crystal, space group, system, functional, remark, total magnetic moment per atom [μB/atom]
α-TeVO4, P21/c, -, GGA-PBEsol, -, 0.17
TiCo3, -, "(0001)-oriented film, approximately 8 Å thick, with Mn on the outermost Ti sites", BEEF-vdW, -, 1.14
cubic MnRhCoSi, #216, -, r²SCAN, -, 1.25
trigonal Ba3Nb2CrO9, #164, -, r²SCAN, -, 0.13
MnCoGe, Pnma, "(010) surface, 7.4 Å film", r²SCAN, -, 1.59
monoclinic Y2FeC2, #12, "(001) facet, 16.9 Å thick", HSE12s, -, 0.36
Y2MnS4, Fd-3m, -, HSE, -, 0.71
tetragonal Mn2Fe2PdNi3, #123, -, r²SCAN, -, 2.05
cubic Mn2IrAl, #216, "(110) facet, 4.1 Å thick", GGA-PBEsol, -, 2.00
PdNi2, P-3m1, -, HSE, -, 0.72
lacunar spinel V4GaSe8, F-43m, "(001) surface, 5.0 Å film", GGA-PBEsol, doubtful, 0.23
Rh2O3(II)-type Fe2O3, -, "(100) facet, 10.3 Å thick", HSE, -, 2.00
monoclinic Sc2V3O8, #12, -, GGA-PBEsol, -, 0.38
CrAl4, I4/m, "(100) surface, 9.7 Å film", DFT-LDA, -, 0.21
tetragonal Sr2Cu2CoO2Se2, #139, "(100) facet, 3.9 Å thick", r²SCAN, -, 0.30
cubic Mn3Cr8Si5, #221, -, DFT-LDA, doubtful, 0.03